Computed values

Within TASK, a-Al2O3/a-In3GaZn2O8 interface with a nearby oxygen vacancy (5.2 Å into the amorphous Al2O3 from interface 1) (remark: one site in one model; shallow levels aren't counted; a nearby site is lower; a lower state of another sort isn't counted; a lower structure may be missing) is found to have a stable charge state q for any EF in the a-In3GaZn2O8 gap of 2 e.